Simulation summary

With r2SCAN ΔSCF on r2SCAN+rVV10 geometries, we obtain for a surface Ru atom (bonded to H and 9 Ru; level with the adsorbate-free surface's top heavy atom; one of 3 alike) beside reacted HI (split into I (on Ru) and H (on Ru)) on bare Ru(0001) (coverage 0.99 per nm²) (remark: its lab check passed, but had no case like this; other products may be lower) a core-level Ru 3d5/2 binding energy (from the Fermi level, calibrated to one measured line) of 279.70 eV, a core-level Ru 3d5/2 binding-energy shift (relative to the substrate's own line) of -0.29 eV, an initial-state part of the Ru 3d5/2 shift (relative to the substrate's own line) of -0.23 eV and a final-state (screening) part of the Ru 3d5/2 shift (relative to the substrate's own line) of -0.06 eV.